Within DFT-PBE, a (100) slab of Co2ZrSi2 [I4/mmm] (7.4 Å film) is found to have a WF of 4.50 eV.

Sn substituting for As (site 1 of 2) in Al5P3As2 [R3m] (1 in 6) was studied in DFT-r2SCAN, where its ΔE_sub equals 2.89 eV.

Within DFT-PBEsol, Hf substituting for Ti in Sr2TiNbO6 [P4/mmm] (1 in 4) is found to have a near-Fermi-level density of states (DOS, window half-width ≈ 0.4 eV) of 0.214 states/eV per atom.

The neutral Cd self-interstitial in CdBiO2Br [P2_1/m] (30-atom cell, from the pure elements) was studied in DFT-PBEsol, where its energy of formation equals 1.92 eV.

N substituting for O (site 1 of 2) in HfZrSi2O8 [I-4] (1 in 16) was studied in PW91, where its calculated largest E_g near the Fermi energy equals 2.633 eV and its calculated energy separation between the highest filled and lowest empty states equals 1.092 eV.

Within DFT-PBEsol, the (11-20) surface of GeSiC [P3m1] (9.9 Å film) is found to have a mean nearest-neighbor separation of 1.972 Å, a separation of the film's two opposite outermost atomic planes of 10.16 Å and a shortest nearest-neighbor distance of 1.814 Å.

Within DFT-r2SCAN, the (001) surface of Ti3CN2 [I4/mmm] (19.1 Å film) is found to have a near-Fermi-level density of states (DOS, window half-width ≈ 0.2 eV) of 0.338 states/eV per atom.

Within PBE0, a neutral interstitial He atom in MgO (32-atom cell) is found to have a calculated largest E_g near the Fermi energy of 7.611 eV and a calculated energy separation between the highest filled and lowest empty states of 7.611 eV. When undoped MgO (rock-salt, Fm-3m) is measured, the band gap is 8.0 eV (approximate value).